Q: What does r²SCAN give for CaPb4Se5 [I4/m]?
A: The volume is 28.9 Å³ per atom.

Task: estimate the HSE result for AlB4N3P2 [Imm2].
Answer: calculated VBM–CBM gap 1.76 eV

Q: What does r2SCAN+rVV10 give for Mo3STe5 [P3m1]?
A: The calculated VBM–CBM gap is 0.00 eV.

Task: estimate the GGA-PBEsol result for ZrNbB4 [Pmma] (2/2 superlattice).
Answer: near-Fermi-level density of states (DOS, window half-width ≈ 0.4 eV) 0.259 states/eV per atom, G_VRH 224.2 GPa, VRH-averaged elastic modulus E 528.3 GPa, Poisson's ratio (Voigt–Reuss–Hill average) 0.178, longitudinal wave speed cL in a polycrystal 9.331 km s⁻¹ and polycrystalline shear wave velocity 5.840 km s⁻¹

Q: What does HSE12 give for Ir4Cu3 [R3]?
A: The calculated VBM–CBM gap is 0.00 eV.

Q: What does HSE give for ordered Ga0.4Al0.6As0.6Sb0.4 [Imm2] (biaxial ε∥ = +3%, (001) plane)?
A: The calculated VBM–CBM gap is 1.19 eV.

Q: What does PET-MAD-S 1.6 (machine-learned potential) give for Zn4STe3 [P3m1]?
A: The E_f is -0.64 eV atom⁻¹.

Task: estimate the GGA-PBEsol result for Ba2AuP [R-3m].
Answer: G_VRH 14.88 GPa, VRH-averaged elastic modulus E 38.29 GPa, total-energy difference E − E_Fm-3m 60.10 meV/atom, Poisson's ratio (Voigt–Reuss–Hill average) 0.286 and longitudinal wave speed cL in a polycrystal 2.886 km s⁻¹